rhombohedral CsHgN3O6 (R3, No. 146)
functional: HSE06
volume per atom: 16 Å^3/atom

tetragonal MoCo4Al5 (P4/mmm, No. 123), -2.4% isotropic strain within the (001) plane
functional: optPBE-vdW
volume per atom: 12 Å^3/atom